compound & space group & theory & density ρ [g/cm³] & avg. NN distance r$_{NN}$ [Å] & a-axis lattice constant [Å] & b lattice parameter [Å] & unit cell dimension c [Å] & average nearest-neighbor distance around Ag (CN = 12) [Å] \\
\hline
Y$_3$AgPd$_2$Si$_2$Ge & Amm2 & DFT (r2SCAN) & 6.831 & 2.711 & 4.161 & 11.90 & 7.031 & 3.036 \\